Computed values

At the r2SCAN+rVV10 level, the reaction O-MoCl4* + H2S → O-MoCl3(SH)* + HCl (co-reactant's ligand exchange; following O-H* + MoCl5 → O-MoCl4* + HCl; the grafted Mo is bonded to one O of the surface) on α-cristobalite SiO2(101) with single silanols (one OH per surface Si) at 4.9 per nm² (A = 1.63 nm² per surface cell) shows a Mo–S distance for the bond formed in the reaction, in the product of 2.31 Å and a H–O distance for the bond formed in the reaction, in the product of 0.96 Å.

According to PBEsol + Boltzmann transport, CaNi2P2 (I4/mmm) (remark: the same calculation in r2SCAN missed its lab check) has an a-axis phonon-limited resistivity at 373 K of 21.2 μΩ·cm, a ρ_ph along the c axis at 373 K of 10.7 μΩ·cm and an average electrical resistivity over crystal directions at 373 K, phonon scattering only of 16.0 μΩ·cm.

At the HSE06 on r2SCAN geometries level, an In atom (neighbours O at 2.04, 2.13, 2.14, 2.18 and 2.30 Å; nearest metal Zn at 3.14 Å; 3.21 Å from the defect) at interstitial H (charge +1; as a hydroxyl; nearest metals Zn at 2.5 Å, Zn at 2.6 Å, Zn at 2.6 Å, In at 2.7 Å and In at 3.2 Å) in low-density a-InGaZnO4 (ρ = 5.24 g/cm³) (remark: such values missed their lab check, which had only other elements; a learned potential made the glass; includes a lasting rearrangement of the glass) shows an indium-115 quadrupolar coupling C_Q of 157 MHz and an EFG asymmetry parameter η of 0.79.

At the r2SCAN ΔSCF on r2SCAN+rVV10 geometries level, a W atom (bonded to 6 F, and to Mo of the surface) of intact adsorbed WF6 on bare Mo(110) slab (areal coverage of 0.89 per square nanometer) (remark: not checked against measurements; partly dissociated, with a bond stretched by over 18%; at best metastable, as a reacted form is lower; less sure for a transition metal in a compound) shows a shift in W 4f7/2 core ionisation energy (binding energy plus adsorbate-free surface work function) relative to tungsten attached to 6 F in WF6 gas of -7.73 eV, a W 4f7/2 binding-energy shift excluding final-state relaxation, with the pre-adsorption surface work function added (reference: W bonded to 6 F in gas-phase WF6) of -3.41 eV and a core-hole relaxation component of the tungsten 4f7/2 binding energy shift relative to W bonded to 6 F in an isolated WF6 molecule, vacuum-aligned by adding the work function of the adsorbate-free slab of -4.32 eV.

At the r2SCAN+rVV10 level, a free-standing (101) film of 7 cation layers cut from non-polar orthorhombic (Pbcn) HfO2 (indexed on a 4.9 × 5.7 × 5.2 Å cell, bare) (remark: not checked against measurements) shows a size of the in-plane polar shift between the cation and anion sublattices in the middle of the film of 0.087 Å and a magnitude of the out-of-plane cation–anion polar displacement at the film center of 0.005 Å.

At the r2SCAN with HSE06 band edges level, a Ta atom occupying a Zr lattice site in HfZrO4 (P-1) (ordered alloy) (remark: such peaks were too low in GaN; this method missed its lab check on levels) shows a free-to-bound emission peak (radiative hole capture, initial q = 0) of 3.73 eV.

According to r2SCAN+rVV10, the reaction Zr-O + H2O → Zr-OH + H-O of one molecule with one Zr-O bond in Zr2Al2O7 in non-crystalline form (at one typical 2.28 Å bond of the attacked ZrO8 unit, leaving-group O attached to 2 Al and 2 Zr, its other bonds at 99°, 102° and 135° to this one) (remark: a learned potential made the glass; other bonds change too; the attacked bond doesn't fully break) has a reaction-energy zero-point correction ΔZPE (free gas and pristine glass as reference) of 0.15 eV.

According to r2SCAN+rVV10, the reaction Si3H8(g) → SiH(SiH3)2* + H* (dissociative adsorption; SiH(SiH3)2 goes to the Ge atom and H to the Si atom) at neighbouring atoms of two dimers in one row (bare Si and bare Ge) on 2×1-reconstructed clean Si(001) (A = 2.36 nm² per surface cell) (remark: a state with two lone dangling bonds may have a lower, spin-polarized form) has a zero-point vibrational contribution to the energy of reaction, with the separated reactants as the zero of energy and the product as the final state of 0.04 eV.